Calculated properties

Compound & Space group & Theory & Result \\
\hline
CaBi$_2$Mn$_3$O$_{11}$ & Pn-3 & SCAN & volumetric mass density 7.18 g/cm3; density of states at the Fermi level 0.51 per eV per atom \\
Sc$_4$Zr$_2$Ti$_3$Al$_{19}$ & Pmmm & r2SCAN & magnetization M 0.00 Bohr magnetons per atom \\